Computed values

With HSE06 ΔSCF on r²SCAN+rVV10 geometries, we obtain for a Si atom (bonded to H and 3 C) of intact adsorbed SiHMe3 on bare amorphous InGaZnO4 (coverage 0.86 per nm²) (remark: its lab check passed, but had no case like this; one small patch, and a learned potential made the glass; at best metastable, as a reacted form is lower) a binding energy E_b of the silicon 2p3/2 level with respect to the vacuum level of the surface without adsorbates (calibrated to one measured line) of 106.73 eV. With rev-vdW-DF2//r²SCAN+rVV10, we obtain for the reaction [C5H9O2]* + Ru(EtCp)2 → EtCp* + [C5H9O2]Ru(EtCp) (Ru(EtCp)2 = bis(ethylcyclopentadienyl)ruthenium) at a full inhibitor layer of pivalic acid (bound by tBuCOOH + OH* → C5H9O2* + H2O; 2.8 per nm²) on a-SiO₂ slab with 4.1 surface OH per nm² (1.45 nm² cell) (remark: not checked against measurements; from a constrained structure, not a true saddle; one patch of a glass that a learned potential made; the slab has a lower form) a TS energy relative to separated reactants of 4.03 eV and an E_a from the adsorbed state of 4.61 eV. With rev-vdW-DF2//r²SCAN+rVV10, we obtain for the reaction HF(g) → HF(surface, split or whole) on hydroxylated monoclinic HfO2(001), with 7.6 bridging OH per nm², after adsorbing 1.9 HF per nm² (1.05 nm² cell) (remark: not checked against measurements) an average ΔE of reaction over the coverage range from zero to the present coverage of -1.52 eV and a mean differential reaction energy over the coverage step from 0.9 per nm² to this coverage of -1.61 eV. With transition-state theory on optB88-vdW//r²SCAN+rVV10, we obtain for the reaction MoCl5 → MoCl4* + Cl* at a full inhibitor layer of methanesulfonic acid (bound by MeSO3H → CH3SO3* + ½ H2; 5.9 per nm²) on bare Mo(110) slab (1.54 nm² cell, gas at 10 Pa) (remark: not checked against measurements; each molecule is taken to wait as the bound ion; the adsorbed precursor is ionized, so this holds only at about one per cell; the inhibitors move aside, over an unknown barrier; the product can fall back, so it assumes a further step that takes 1 s; with estimated vibrations) a log10(net TOF / s⁻¹) at 250 °C, without competing reactions of -19.5, a log10(net TOF / s⁻¹) at 400 °C, without competing reactions of -18.3 and a log10(net TOF / s⁻¹) at 550 °C, without competing reactions of -17.5. Calculations on an ordered monolayer of the alkyne C20H38 (R-C≡CH → RCC* + ½ H2, R = octadecyl) on unmodified ruthenium (0001) with optB88-vdW on rev-vdW-DF2 geometries (remark: not checked against measurements; a small difference, which magnifies errors) yield a ΔE_rxn per additional molecule for a coverage change from 3.97 to 4.54 nm⁻² (exothermic if negative) of -3.4 eV and a ΔE_rxn per additional molecule for a coverage change from 4.54 to 5.29 nm⁻² (exothermic if negative) of -3.6 eV. With CCSD(T)//ωB97X-D3(BJ), we obtain for the gas-phase ion-pair formation e⁻ + CH2FI → CH2I⁺ + F⁻ + e⁻ (remark: not checked against measurements) a thermodynamic threshold energy at 0 K of 9.47 eV.